{"formula": "GaBr2 + Br channel of gas-phase GaBr3 dissociation", "xc": "PBE0-D3(BJ)//ωB97X-D3(BJ)", "remark": "not checked against measurements", "bond dissociation energy D_0 [eV]": 3.45}
{"formula": "BeAu2", "sg": "I4/mmm", "xc": "RPBE + Boltzmann transport with electron-phonon scattering", "remark": "the same calculation in r2SCAN missed its lab check on Hall coefficients for a constant mean free path; the functionals disagree on the Hall coefficient's sign", "low-field ordinary Hall constant at 295 K for a field applied along the a direction (positive if hole-like) [×10⁻¹⁰ m³/C]": -0.658, "ordinary Hall coefficient R_0 in the low-field limit (T = 295 K, H ∥ c, negative for electrons) [×10⁻¹⁰ m³/C]": -0.214, "direction-averaged ordinary low-field Hall coefficient R_H at 295 K (negative for electrons) [×10⁻¹⁰ m³/C]": -0.510, "phonon-limited Hall mobility at 295 K from direction-averaged transport coefficients [cm²/Vs]": 5.6}
{"formula": "hydroxylated (-111) surface of monoclinic ZrO2, with 4.5 bridging OH groups per nm²", "case": "reaction O-H* + Ru(tmm)(CO)3 → O-Ru(CO)3(tmm·H)* (Ru(tmm)(CO)3 = tricarbonyl(trimethylenemethane)ruthenium) at a full inhibitor layer of bis(dimethylamino)dimethylsilane (bound by SiMe2(NMe2)2 + H* → SiC4H12N* + C2H7N; 2.3 per nm²), less one molecule per cell,, at a gas pressure of 10 Pa, in a 1.33 nm² simulation cell", "xc": "transition-state theory on ωB97M-V//r2SCAN+rVV10", "remark": "not checked against measurements; the product can fall back, so it assumes a further step that takes 1 s; with estimated vibrations", "common logarithm of the net per-site reaction rate in s⁻¹ at 150 °C, competition from other reactions ignored": -10.6, "common logarithm of the net per-site reaction rate in s⁻¹ at 250 °C, competition from other reactions ignored": -11.0, "common logarithm of the net per-site reaction rate in s⁻¹ at 350 °C, competition from other reactions ignored": -11.4}
{"formula": "dissociative attachment of a free electron to an isolated InF molecule producing In and F⁻", "xc": "B2GP-PLYP-D3(BJ)//ωB97X-D3(BJ)", "remark": "not checked against measurements", "0 K thermochemical limit for the reaction [eV]": 2.00}
{"formula": "ScAl3", "sg": "Pm-3m", "case": "Sc-site Sb (Sb_{Sc})", "xc": "PBEsol + defect scattering theory", "remark": "not checked against measurements", "Δρ_0/c in the dilute limit [μΩ cm per at.%]": 10.8}
{"formula": "gas-phase reaction CH3C(CH3)C(CH3)CH3 → dmbd + H2", "case": "dmbd: 2,3-dimethylbutadiene", "xc": "PBE0-D3(BJ)", "remark": "the same calculation in ωB97M-V missed its lab check on main-group barriers", "activation enthalpy of an individual reaction step at 298 K [kJ/mol]": 247.6, "activation entropy ΔS‡ at 298 K, 1 bar, one step [J/(mol K)]": -17}
{"formula": "(-111)-oriented monoclinic HfO2 after surface hydroxylation (2.3 × 10¹⁴ terminal and 2.3 × 10¹⁴ bridging OH groups/cm²)", "case": "C atom (bonded to H, O and C, and to O of the surface) of intact adsorbed butanal, surface coverage 0.76 nm⁻²", "xc": "HSE06 ΔSCF on r2SCAN+rVV10 geometries", "remark": "not checked against measurements; a bond of the surface opens", "core-level C 1s binding-energy shift (relative to C bonded to H, O and C in gaseous butanal) [eV]": -1.43}
{"formula": "dissociative electron ionisation of an isolated YCl2(SH) molecule giving neutral YCl(SH), Cl⁺ and 2 outgoing electrons", "xc": "r2SCAN-D4//ωB97X-D3(BJ)", "remark": "not checked against measurements", "0 K thermochemical limit for the reaction [eV]": 18.43}
{"formula": "SiMe2Cl2 adsorbed on bare Rh(111)", "case": "coverage 1.01 per nm², intact", "xc": "rev-vdW-DF2", "remark": "the same calculation in r2SCAN+rVV10 missed its lab check; at best metastable, as a reacted form is lower in r2SCAN+rVV10", "adsorbate binding energy E_b (more negative = stronger binding) [eV]": -0.66}
{"formula": "vacancy-compensated Hf-doped zinc-blende GaN (Hf on 12.5% and vacancies on 4.17% of cation sites)", "case": "cell and ions relaxed to zero stress, single Ga40Hf6N48 SQS cell", "xc": "r2SCAN+rVV10", "crystal volume per cation-sublattice site [Å3]": 23.23}
{"formula": "tetragonal polymorph of HfO2 (P42/nmc) with 12.5% of its cation sites taken by Ga and 12.5% by Nb", "case": "cell and ions relaxed to zero stress, single Hf24Ga4Nb4O64 SQS cell", "xc": "PBEsol", "remark": "the same calculation in r2SCAN+rVV10 missed its lab check; the tetragonal cell is distorted, and is tetragonal only on average", "total energy difference with respect to the polar Pca2_1 polymorph [meV per formula unit]": 1.0}
{"formula": "RuCp2 adsorbed on Si0.5Ge0.5(100)-(2×1), with one Cl on each dimer atom", "case": "coverage 0.82 × 10¹⁴ cm⁻², molecular state", "xc": "HSE06-D3//r2SCAN+rVV10", "remark": "not checked against measurements; the gap nearly closes, so it's sensitive to the cell and method; one random arrangement of the alloy", "adsorbate binding energy E_b (more negative = stronger binding) [eV]": -0.56}
{"formula": "gaseous LaH3⁺", "case": "doublet, rearranged, cation of: lanthanum trihydride", "xc": "ωB97X-D3(BJ)", "harmonic frequency 1 of 6 (lowest to highest) [1/cm]": 139, "harmonic frequency 2 of 6 (lowest to highest) [1/cm]": 441, "harmonic frequency 3 of 6 (lowest to highest) [1/cm]": 810, "harmonic frequency 4 of 6 (lowest to highest) [1/cm]": 862, "harmonic frequency 5 of 6 (lowest to highest) [1/cm]": 1559, "harmonic frequency 6 of 6 (lowest to highest) [1/cm]": 3992}
{"formula": "gas-phase reaction Bi(SiMe3)3 → Bi(SiMe3)2 + SiMe3", "xc": "a collision-limit estimate on r2SCAN-D4//PBE0-D3(BJ)", "remark": "not checked against measurements", "upper-limit estimate of log10(k_∞ / s⁻¹) at T = 200 °C": -3.5, "upper-limit estimate of log10(k_∞ / s⁻¹) at T = 300 °C": 0.7, "upper-limit estimate of log10(k_∞ / s⁻¹) at T = 400 °C": 3.6}
{"formula": "a free-standing (111) film of 8 cation layers cut from polar orthorhombic (Pca21) Hf0.5Zr0.5O2", "case": "polar axis c, Hf and Zr in alternate planes, with 1 × (OH⁻ added on the positive face and H⁺ added on the negative face) per 45 Å² cell", "xc": "r2SCAN+rVV10", "remark": "the same calculation in HSE06 missed its lab check; sensitive to the arrangement of H; the k-mesh can miss a band edge", "IE from the bulk valence band edge (P⁺ face) [eV]": 7.09, "IP (bulk VBM, P⁻ surface) [eV]": 6.30}
{"formula": "Ruddlesden-Popper Sr2HfO4", "case": "(001) film at -2% biaxial strain, space group Pbca", "xc": "r2SCAN+rVV10", "remark": "not checked against measurements", "average distance from Sr to its bonded neighbors [Å]": 2.620, "shortest Sr bond length [Å]": 2.443, "ECoN(Sr)": 6.5, "largest strontium shift from the ideal position [Å]": 0.15, "average distance from Hf to its bonded neighbors [Å]": 2.066, "shortest Hf bond length [Å]": 2.049}
{"formula": "AlN(10-10) with adsorbed NH2 (one per top Al) and H (one per top N)", "case": "reaction N-H* + MgCp2 → N-Mg(C5H5)* + CpH (first ligand exchange), slab model with a 0.93 nm² lateral cell", "xc": "RPBE//r2SCAN+rVV10", "remark": "not checked against measurements", "binding energy before reaction (negative if bound) [eV]": 0.72, "energy of reaction between isolated reactants and isolated products [eV]": 0.50, "reaction energy for the lowest-energy site found, between separated reactants and separated products [eV]": 0.35, "reaction energy excluding product desorption (separated reactants to adsorbed products) [eV]": 1.28, "product desorption energy [eV]": -0.77}
{"formula": "amorphous In-Ga-Zn-O (In:Ga:Zn = 2:1:2)", "case": "O atom (bonded to 1 In and 3 Zn; 3.34 Å from the defect) at an O vacancy (charge +2; the missing O was bonded to 1 In, 1 Ga and 1 Zn; nearest metals Zn at 2.3 Å, Ga at 2.7 Å, In at 3.0 Å, In at 3.1 Å and Ga at 3.4 Å)", "xc": "HSE06 on r2SCAN geometries", "remark": "such values missed their lab check; a learned potential made the glass", "¹⁷O QCC (C_Q) [MHz]": -2.85}
{"formula": "amorphous Ga-Zn oxide (Ga:Zn = 5:1)", "case": "O atom (bonded to 3 Ga; 3.94 Å from the defect) at interstitial H (charge +1; as a hydroxyl; nearest metals Zn at 2.4 Å, Ga at 2.6 Å, Ga at 2.6 Å, Zn at 2.8 Å and Zn at 2.8 Å)", "xc": "r²SCAN", "remark": "such values missed their lab check; a learned potential made the glass", "¹⁷O QCC (C_Q) [MHz]": 6.19, "η (EFG)": 0.39}
{"formula": "4H-SiC", "case": "N in an interstitial position (N_{i}), ground-state configuration along the migration path", "xc": "HSE06", "remark": "a rival form or path lies close; not checked against measurements", "lowest eigenvalue of the elastic dipole tensor in charge state -1, with the Fermi level at the VBM (positive for lattice expansion) [eV]": 5.8, "intermediate principal value of the elastic dipole tensor (positive = expansive) for charge state -1, Fermi level at the VBM [eV]": 6.6, "elastic dipole tensor, max. principal value (q = -1, E_F at VBM, > 0 for expansion) [eV]": 33.6}
{"formula": "NiSi", "sg": "Pnma", "case": "MnP-type, b < a < c, equibiaxial tensile strain in the (010) plane, relaxed along the plane normal", "xc": "r²SCAN", "relative volume change at 16% biaxial strain [%]": 7.3, "relative volume change at 17% biaxial strain [%]": 8.4, "relative volume change at 17.6% biaxial strain [%]": 9.0, "relative volume change at 18% biaxial strain [%]": 9.5, "relative volume change at 18.5% biaxial strain [%]": 10.1, "relative volume change at 19% biaxial strain [%]": 10.9}
{"formula": "clean (110) surface of tungsten", "case": "N atom (bonded to 3 C, and to W of the surface) of intact adsorbed NMe3, surface coverage 0.88 nm⁻²", "xc": "r2SCAN ΔSCF on r2SCAN+rVV10 geometries", "remark": "its lab check passed, but had no case like this", "binding energy E_b of the nitrogen 1s level with respect to the Fermi energy after calibration to one experimental line [eV]": 400.32}
{"formula": "dissociation of adsorbed BCl into adsorbed B and Cl on Ni(111)", "xc": "rev-vdW-DF2", "remark": "not checked against measurements", "ΔE of reaction with adsorbates at infinite separation [eV]": 0.47}
{"formula": "bare ruthenium(0001)", "case": "reaction HfCp(NMe2)3 → C11H22HfN3* + H* (by C-H scission; HfCp(NMe2)3 = (cyclopentadienyl)tris(dimethylamido)hafnium) at a full inhibitor layer of 1-hexyne (bound by BuCCH → C6H9* + ½ H2; 6.3 per nm²), at a gas pressure of 10 Pa, in a 1.57 nm² simulation cell", "xc": "transition-state theory on optB88-vdW//r2SCAN+rVV10", "remark": "not checked against measurements; from a constrained structure, not a true saddle; with estimated vibrations", "activation energy of the reaction from the adsorbed state, from the local Arrhenius slope at 250 °C [eV]": 8.50, "log10 k_fwd (k_fwd in s⁻¹, adsorbed reactant) at 250 °C": -73.5, "log10 of the reactive sticking coefficient at 250 °C": -85.9}
{"formula": "amorphous In-Zn-O with In:Zn = 1:5", "case": "Zn atom (bonded to 4 O; 2.70 Å from the defect) at interstitial H (charge +1; as a hydroxyl; nearest metals Zn at 2.5 Å, Zn at 2.5 Å, Zn at 2.5 Å, Zn at 2.6 Å and Zn at 2.7 Å)", "xc": "r²SCAN", "remark": "not checked against measurements; a learned potential made the glass; without the cell's charged background, about 0.2 eV higher per unit of positive charge; with the core hole its sign may differ", "Zn 1s binding energy shift without final-state effects, relative to the Zn average in the defect-free film [eV]": 0.59, "Zn 1s binding energy shift without final-state effects, relative to the same atom in the absence of the defect [eV]": 0.16}
{"formula": "Int2 (NbO(OH)2-ONbO(OH)2 + H3PO4, Nb–O cleavage, Nb2O5 cluster model, aq.)", "case": "3 further explicit waters, etchant at 1 mol/L, a path on which the metal first binds the new group; at this point: with the bond whole and a new group other than water on the metal", "xc": "B3LYP-D4/C-PCM", "Nb-O bond distance (bond to the leaving group) [Å]": 1.966}
{"formula": "OH-terminated SiO2(101) (α-cristobalite, single silanols, 4.9 OH nm⁻²)", "case": "etch step (*O)3GeF + HF(g) → (*O)2GeF2 + *OH (HF breaking the Ge-O back bond; Ge in place of the reacting Si atom), simulation box with 1.63 nm² in-plane area", "xc": "transition-state theory on HSE06-D3(BJ)//r2SCAN+rVV10 with a ωB97M-V cluster correction", "remark": "r2SCAN+rVV10 missed its lab check on barriers; a lower path may exist", "log10 of the reaction rate per free site in s⁻¹ from the gas phase at 1 Torr and 25 °C": -11.7, "log10 of the reaction rate per free site in s⁻¹ from the gas phase at 1 Torr and 250 °C": -5.7, "log10 of the reaction rate per free site in s⁻¹ from the gas phase at 1 Torr and 600 °C": -2.4, "base-10 logarithm of the first-order rate constant in s⁻¹ for reaction of the adsorbed reactant at 25 °C": -11.5, "base-10 logarithm of the first-order rate constant in s⁻¹ for reaction of the adsorbed reactant at 250 °C": -1.3, "base-10 logarithm of the first-order rate constant in s⁻¹ for reaction of the adsorbed reactant at 600 °C": 4.0}
{"formula": "substitutional Ag at the Si site 0.6 Å below the Co/Si-terminated CoSi(100) surface", "case": "Ag displaced from the lattice site after relaxation", "xc": "rev-vdW-DF2", "remark": "this method missed its lab check on pure metals; the clean slab may be magnetic", "Ag_Si defect formation energy with chemical potentials from solid Ag and solid Si [eV]": 2.07}
{"formula": "amorphous In-Ga-O with In:Ga = 3:1", "case": "O atom (bonded to 2 In and 1 Ga at 1.82 to 2.19 Å), quenched sample no. 3, free of defects", "xc": "HSE06 on r2SCAN geometries", "remark": "such values missed their lab check; a learned potential made the glass", "¹⁷O QCC (C_Q) [MHz]": 5.26}
{"formula": "gaseous Bi(vinyl)3", "case": "name: trivinylbismuth", "xc": "r2SCAN-D4//ωB97X-D3(BJ)", "remark": "not checked against measurements", "ionisation energy (vertical) [eV]": 8.20, "adiabatic ionization energy [eV]": 7.78}
{"formula": "the first transition state in the aqueous cleavage of the Si-O bond of Si(CH3)3-OSiH3 (a cluster model of a low-k organosilicate) by water (helped by H2SO4)", "case": "3 further explicit waters, etchant at 1 mol/L, its parts already together, associative path; at this point: Si-O forms and H transfer", "xc": "B3LYP-D4/C-PCM", "Si-O bond distance (bond to the leaving group) [Å]": 1.894, "imaginary frequency (absolute value) [1/cm]": 104, "Si···O distance for the bond being formed [Å]": 2.339, "∠(forming bond, bond to LG) [deg]": 177}
{"formula": "clean MgO(100)", "case": "C atom (bonded to 3 H and Al; one of 2 alike) of intact adsorbed AlMe2Cl, surface coverage 0.71 nm⁻²", "xc": "r2SCAN ΔSCF on r2SCAN+rVV10 geometries", "remark": "its lab check passed, but had no case like this", "C 1s binding energy (referenced to the vacuum level of the adsorbate-free surface, calibrated to one measured line) [eV]": 287.88}